GB diffusion of Sn in the Σ5 (310)[001] symmetric tilt GB of fcc Rh | RPBE (remark: the same calculation in r2SCAN missed its lab check) | Q ∥ [001] (incl. any defect formation): 2.03 eV